Calculated properties

the reaction Ru(chd)(CO)3(g) + 3 H2O(g) → Ru(s) + C6H6(g) + 3 CO2(g) + 4 H2(g), chd: 1,3-cyclohexadiene | ωB97M-V with measured sublimation enthalpies (remark: this method missed its lab check) | heat of reaction at 298 K (ΔH): -0.19 eV
overall reaction ScI3(g) + (5/6) Si3H8(g) = ScSi(s) + (3/2) SiI2(g) + (10/3) H2(g) | CCSD(T) with measured sublimation enthalpies and rev-vdW-DF2's formation energy of the solid | heat of reaction at 298 K (ΔH): 2.02 eV
Ti(C6H6)2(gas) + SiCl4(gas) + 2 H2(gas) → TiSi(solid) + 2 C6H6(gas) + 4 HCl(gas) | ωB97M-V with measured sublimation enthalpies and rev-vdW-DF2's formation energy of the solid (remark: this method missed its lab check) | heat of reaction at 298 K (ΔH): 0.68 eV
the reaction TiI4(g) + 2 SiHCl3(g) + 4 H2(g) → TiSi2(s) + 6 HCl(g) + 4 HI(g) | ωB97M(2) with measured sublimation enthalpies and rev-vdW-DF2's formation energy of the solid (remark: the same calculation in ωB97M-V missed its lab check) | heat of reaction at 298 K (ΔH): 6.87 eV